- Cd5S3Se2 (space group R3m): MACE-MPA-0 (machine-learned potential) heat of formation -0.64 eV per atom
- RbLiBi2O6 (space group R3): DFT-r2SCAN (remark: doubtful: it includes the strain energy of another functional's geometry) heat of formation -1.20 eV per atom
- WMo2 (space group P-3m1): MACE-MPA-0 (machine-learned potential) heat of formation 0.00 eV per atom
- AuAgHg2 (space group Pmm2): optB88-vdW (remark: doubtful: it includes the strain energy of another functional's geometry) heat of formation 0.13 eV per atom
- PtPdSi2 (space group P4/mmm): PET-OMat-S (machine-learned potential) heat of formation -0.25 eV per atom
- CaNdCoO4 (space group Cmcm): PBE+U heat of formation -2.76 eV per atom
- AsAlB2N4 (space group P3m1): MACE-MPA-0 (machine-learned potential) (remark: doubtful: it includes the strain energy of another functional's geometry) heat of formation -0.29 eV per atom
- Zr2Ta (space group P3m1): DFT (LDA) heat of formation 0.13 eV per atom
- LiAg7O4 (space group C2/m): SevenNet-l3i5+D3(BJ) (machine-learned potential) (remark: doubtful: it relaxed to a cell whose proportions differ from the given one's by over 8%) heat of formation -0.24 eV per atom
- SrCaZr2O6 (space group P4/mmm): DFT-PBEsol heat of formation -3.30 eV per atom
- In2SeS (space group P-6m2): DFT (LDA) (remark: doubtful: it includes the strain energy of another functional's geometry) heat of formation -0.52 eV per atom
- FeCoNi2Si8 (space group Cm): AM05 (remark: doubtful: it includes the strain energy of another functional's geometry) heat of formation -0.54 eV per atom
- NaFeRhF6 (space group P4_2nm): PBE+U heat of formation -2.40 eV per atom
- WMoO6 (space group P42_12): DFT-PBEsol heat of formation -2.11 eV per atom
- Ba2ZrSnO6 (space group P4/mmm): WC (remark: doubtful: it includes the strain energy of another functional's geometry) heat of formation -2.83 eV per atom
- rhombohedral Bi2Te3 (space group R-3m): DFT (LDA) (remark: doubtful: it includes the strain energy of another functional's geometry) heat of formation 0.01 eV per atom [lab value: formation enthalpy = -17.9 kcal/mol (298 K, EMF)]